DFT results

Within HSE06 ΔSCF on r²SCAN+rVV10 geometries, an F atom (in C5HF6O2; bonded to C; F-C 1.34 Å; one of 3 alike) of reacted hexafluoroacetylacetone (enol) (split into C5HF6O2 (on Hf) and H (on O)) on clean monoclinic HfO₂(1̄11) surface (areal coverage of 0.76 per square nanometer) (remark: not checked against measurements; other products may be lower) is found to have a core-level F 1s binding-energy shift (relative to F bonded to C in gaseous Hhfac, F-C 1.35 Å) of -0.92 eV.